formula; space group; system; theory; remark; result
CMgN₂; P6₃/mmc; Sc_Mg defect; HSE06; further charges may be stable; "E(−/+) - E_VBM 3.88 eV; E_CBM - E(−/+) 1.09 eV"
silver tin selenide Ag₂SnSe₃; Imm2; Al_Sn defect; r2SCAN+rVV10 with HSE06 band edges; -; "E(−/0) - E_VBM 0.08 eV; E_CBM - E(−/0) 0.03 eV"
Nb2NiRuSn2; I-42d; B on Sn's site; r2SCAN with HSE06 band edges; further charges may be stable; "E(−/+) - E_VBM 0.24 eV; E_CBM - E(−/+) 0.32 eV"
lanthanum yttrium oxide La₃YO₆; R3̄; La_Y defect, Wyckoff site 3b, x = 0, y = 0, z = 0.5; r2SCAN with HSE06 band edges; -; "E(−/0) - E_VBM 4.94 eV; E_CBM - E(−/0) 0.44 eV; E(2−/−) - E_VBM 5.34 eV; E_CBM - E(2−/−) 0.05 eV"
CdGeAsP; Cc; In on Cd's site; HSE06; further charges may be stable; "E(0/+) - E_VBM 1.03 eV; E_CBM - E(0/+) 0.00 eV"
GeSb₂Te₄; R3m; Ga_Ge defect; r2SCAN+rVV10 with HSE06 band edges; -; "E(−/0) - E_VBM 0.00 eV; E_CBM - E(−/0) 0.40 eV"
SeTeZn₂; P4̄m2; Se_Zn defect; HSE06; -; "E(0/+) - E_VBM 0.16 eV; E_CBM - E(0/+) 1.83 eV; E(2−/0) - E_VBM 1.47 eV; E_CBM - E(2−/0) 0.52 eV"
calcium aluminum phosphide Ca₅Al₂P₆; Pbam; Si_P defect, 4h site at (0.01, 0.41, 0.5); HSE06; -; "E(0/+) - E_VBM 0.15 eV; E_CBM - E(0/+) 1.04 eV; E(−/0) - E_VBM 0.67 eV; E_CBM - E(−/0) 0.52 eV"
luzonite-type AlAs₄Ga₃; -; As_Ga defect; HSE06; further charges may be stable; "E(+/2+) - E_VBM 0.60 eV; E_CBM - E(+/2+) 1.06 eV; E(0/+) - E_VBM 0.99 eV; E_CBM - E(0/+) 0.67 eV"
Cd3Se2S; Cc; S vacancy; r2SCAN+rVV10 with HSE06 band edges; further charges may be stable; "E(0/2+) - E_VBM 0.92 eV; E_CBM - E(0/2+) 0.77 eV"
γ-NOTa; -; N_O defect, atomic position 4i: 0.36, 0, 0.79; r2SCAN with HSE06 band edges; -; "E(2+/3+) - E_VBM 0.56 eV; E_CBM - E(2+/3+) 2.82 eV"
BiSiTe3; P-31m; Si vacancy; HSE06; -; "E(3−/2−) - E_VBM 1.08 eV; E_CBM - E(3−/2−) 0.10 eV"